rocksalt lead selenide, tellurium on the lead site, 1 in every 16 substituted; HSE06 hybrid DFT; calculated gap between filled and empty levels: 0.000 eV
Y$_3$BiO$_6$ in R-3, germanium on the bismuth site (site 2 of 2), 1 in every 4 substituted; PBE0-1/3; calculated gap between filled and empty levels: 2.509 eV; net spin moment of the cell: 1 μB; largest spin moment on one atom: 0.295 μB
ordered In$_{0.375}$Ga$_{0.625}$Se$_{0.75}$S$_{0.25}$ in P3m1, neutral vacancy on the indium sublattice (site 1 of 3), 48-atom supercell; HSE06+D3(BJ) (remark: doubtful: the run may have ended in a false, metastable or unconverged electronic or spin state); calculated gap between filled and empty levels: 0.000 eV
HfPdSi in Pnma, zirconium on the hafnium site, 1 in every 16 substituted; HSE06 hybrid DFT; calculated gap between filled and empty levels: 0.000 eV